Calculated properties

Task: estimate the GGA-PBEsol result for tetragonal Rb3WO4F in I4/mcm.
Answer: mean atomic volume 19.9 Å3/atom

Task: estimate the r²SCAN result for monoclinic VPd6Pt3 in Pm.
Answer: mean atomic volume 14.8 Å3/atom